DFT results

When Fr2AgBi in #63 is calculated with r2SCAN+rVV10, the volume is 44.4 Å³/atom.
We ran GGA-PBE on Sr2ScPaO6 in P21/c and found that its magnetic moment is 0.00 μB/atom.